Calculated properties

[HSE06 on r2SCAN geometries] InGaZnO4 in the amorphous phase, O atom (bonded to 1 In, 1 Ga and 1 Zn; 2.38 Å from the defect) at an O vacancy (charge +2; the missing O was bonded to 1 In and 2 Zn; nearest metals In at 2.2 Å, Zn at 2.4 Å, Zn at 2.5 Å, Ga at 2.7 Å and Ga at 2.8 Å) (remark: such values missed their lab check; a learned potential made the glass): quadrupole coupling C_Q of ¹⁷O = 5.97 MHz
[r²SCAN] amorphous indium-zinc oxide (2:1 In:Zn), O atom (bonded to 4 In; 2.58 Å from the defect) at an O vacancy (charge +2; the missing O was bonded to 3 In; nearest metals In at 2.2 Å, In at 2.4 Å, In at 2.6 Å, In at 3.2 Å and Zn at 3.3 Å) (remark: such values missed their lab check; a learned potential made the glass; the sign means little, as η is near 1): quadrupole coupling C_Q of ¹⁷O = 2.76 MHz, field-gradient asymmetry η = 0.93